Simulation summary

1. LaV3O9 (space group C2221, No. 20): r²SCAN hole effective mass along the a axis 2.0 m_e, hole effective mass along the b axis 2.7 m_e
2. Na2CuSnSe4 (space group I-4, No. 82): r2SCAN+rVV10 m_h (∥ ab) 2.2 m_e, m_h* (∥ c) 0.48 m_e
3. Tl4TeBr2 (space group I-42d, No. 122): r2SCAN+rVV10 m_h (∥ ab) 1.0 m_e, m_h* (∥ c) 2.3 m_e
4. Tl2ScNpS4 (space group P2/m): r2SCAN+rVV10 hole effective mass along the b axis 0.22 m_e, effective mass of holes in the [101] direction 3.3 m_e
5. Sr3SnN (space group C2/m, No. 12): r2SCAN+rVV10 hole effective mass along the b axis 0.30 m_e, hole effective mass at 14° from the c axis 0.56 m_e, effective hole mass along a direction tilted 14° from the normal to the b–c plane 1.0 m_e
6. NaTl2PSe4 (space group I-42m, No. 121): r2SCAN+rVV10 m_h (∥ ab) 0.52 m_e, m_h* (∥ c) 4.0 m_e
7. KF·2H2O (space group Pmc21, No. 26): r2SCAN+rVV10 m_h* (∥ c) 3.9 m_e, hole effective mass along the b axis 11 m_e, hole effective mass along the a axis 11 m_e
8. Rb2CdP2Se6 (space group P21/c): r2SCAN+rVV10 hole effective mass along the b axis 0.86 m_e, effective hole mass along a direction tilted 14° from the normal to the b–c plane 1.1 m_e, hole effective mass at 14° from the c axis 8.8 m_e
9. ThV2O7·2H2O (space group P-1, No. 2): r²SCAN hole eff. mass (15° from [110]) 2.8 m_e, hole eff. mass (17° from [1−10]) 5.6 m_e, hole effective mass m_h* at 13° from the (001) normal 7.2 m_e
10. Cs2ZnPo2 (space group Ibam): r2SCAN+rVV10 hole effective mass along the a axis 0.88 m_e, m_h* (∥ c) 1.1 m_e, hole effective mass along the b axis 16 m_e
11. Tl5Br2Cl3 (space group C2/m, No. 12): r2SCAN+rVV10 hole effective mass at 13° from the c axis 0.44 m_e, effective hole mass along a direction tilted 13° from the normal to the b–c plane 0.59 m_e, hole effective mass along the b axis 0.60 m_e
12. Rb3PmTb2Se6 (space group C2/m, No. 12): r2SCAN+rVV10 hole effective mass along the b axis 0.53 m_e, hole effective mass along the a axis 0.53 m_e, hole effective mass perpendicular to the ab plane 3.3 m_e
13. CsCdPuSe3 (space group Cmcm): r2SCAN+rVV10 m_h* (∥ c) 1.0 m_e, hole effective mass along the a axis 3.5 m_e
14. CaAcAsH2 (space group Cmcm, No. 63): r²SCAN m_h* (∥ c) 0.13 m_e, hole effective mass along the b axis 0.76 m_e, hole effective mass along the a axis 0.78 m_e
15. MnGa2Te3S (space group P1, No. 1): r2SCAN+rVV10 hole eff. mass (6° from [011]) 0.50 m_e, hole eff. mass (15° from [11−1]) 3.2 m_e, effective hole mass along a direction tilted 17° from the normal to the b–c plane 20 m_e
16. AgCoF5 (space group C2/c, No. 15): r2SCAN+U hole effective mass at 3° from the c axis 2.0 m_e, hole effective mass along the b axis 2.5 m_e, effective hole mass along a direction tilted 3° from the normal to the b–c plane 3.9 m_e
17. CoMoO3(SeO3)·H2O (space group P-1): r2SCAN+U hole mass 10° off the a-axis 6.9 m_e, hole eff. mass (5° from [111]) 24 m_e
18. Y2NiPtO6 (space group P21/c, No. 14): r2SCAN+U effective hole mass along a direction tilted 26° from the normal to the b–c plane 1.5 m_e, hole effective mass along the b axis 1.8 m_e, hole eff. mass (7° from [10−1]) 3.4 m_e
19. C12H17PS3 (space group P21, No. 4): r2SCAN+rVV10 hole effective mass along the b axis 9.4 m_e, hole effective mass along the a axis 20 m_e
20. RbKAs2S4 (space group C2, No. 5): r2SCAN+rVV10 hole effective mass at 2° from the c axis 2.1 m_e, effective hole mass along a direction tilted 2° from the normal to the b–c plane 6.4 m_e, hole effective mass along the b axis 11 m_e
21. C3H7N5O6 (space group P-1): r2SCAN+rVV10 hole eff. mass (13° from [101]) 5.2 m_e, hole mass 24° off the a-axis 9.1 m_e, m_h* (9° from b*) 21 m_e
22. Li7O2Cl3 (space group I4/mmm, No. 139): r²SCAN m_h (∥ ab) 2.2 m_e, m_h* (∥ c) 5.2 m_e
23. FrNb(AsO4)2 (space group C2/m, No. 12): r²SCAN hole effective mass along the b axis 2.9 m_e, hole effective mass m_h* at 17° from the (001) normal 8.0 m_e, hole mass 17° off the a-axis 11 m_e
24. MnGaICl4 (space group C2/m): r2SCAN+U+rVV10 hole effective mass along the a axis 2.3 m_e, hole effective mass along the b axis 7.5 m_e